{"compound": "BaZrCu", "space_group": "P4/nmm", "method": "BLYP", "formation energy from the elements [eV/atom]": 0.0}
{"compound": "ZrNb2N", "space_group": "#129", "method": "PET-OMAD-S (machine-learned potential)", "formation energy from the elements [eV/atom]": -0.9}
{"compound": "TaNbW6", "space_group": "#123", "method": "r2SCAN", "formation energy from the elements [eV/atom]": -0.1}
{"compound": "Sr3PCl3", "space_group": "#221", "method": "LDA", "formation energy from the elements [eV/atom]": -2.2}
{"compound": "LuTi2Al4", "space_group": "I4/mmm", "method": "OFR2", "formation energy from the elements [eV/atom]": -0.4}
{"compound": "AuLaO2", "space_group": "P21/m", "method": "HSE06", "formation energy from the elements [eV/atom]": -2.3}
{"compound": "ZnGeN2", "space_group": "I-42d", "method": "PBEsol", "formation energy from the elements [eV/atom]": -0.3}
{"compound": "Pb4Ge3Sn", "space_group": "#156", "method": "PBEsol", "formation energy from the elements [eV/atom]": 0.3}